With PBEsol, we obtain for NbMo₂ZnN (P4/nmm, tetragonal) a total magnetic moment per atom of 0.00 μB/atom.